With r2SCAN+rVV10//rev-vdW-DF2, we obtain for the AlF adsorbate on Rh(100) (remark: the same calculation in rev-vdW-DF2 missed its lab check) a binding energy to the surface (negative if bound) of -4.21 eV and a formation energy E_f with respect to solid aluminum and gaseous HF and H2 of -3.75 eV.

Calculations on an O atom (of a hydroxyl; neighbours Ga at 1.91 Å (which has 5 O), Ga at 1.95 Å (5 O); H at 0.980 Å; 0.98 Å from the defect) at interstitial H (charge -1; as a hydroxyl; nearest metals Ga at 2.4 Å, Ga at 2.6 Å, Zn at 2.7 Å, Ga at 2.8 Å and In at 3.0 Å) in amorphous mixed oxide of indium, gallium and zinc in the atomic proportions 1:4:1 with LAK ΔSCF on r2SCAN geometries (remark: a learned potential made the glass; it may ionize in a larger cell; metals trap two of the electrons, and in HSE06 such forms are almost never as stable as charge +1; without the cell's charged background, about 0.2 eV higher per unit of positive charge) yield an O 1s core-level binding energy shift relative to the O average in the defect-free film of 1.83 eV.

Calculations on the aqueous-phase reaction between Si(CH3)2(CH2Cl)(OSiH3) and H2O forming Si(OH)(CH3)2(CH2Cl) and SiH3(OH) (1 M undissociated species in pure water, implicit solvent only) with PBE0-D3(BJ)/SMD//B3LYP-D4 (remark: checked against only a few measurements) yield a Δ_rG(25 °C) of 8.1 kJ mol⁻¹.

Calculations on As on Ge's site next to interstitial F in diamond-cubic Ge [Fd-3m] (at the measured lattice, charge 0, C3v symmetry, local vibrational mode: the only one, mainly a stretch of Ge-F) with PBEsol (remark: the cell may be too small) yield a harmonic frequency calculated in the 64-atom host supercell with one k-point of 313 cm-1.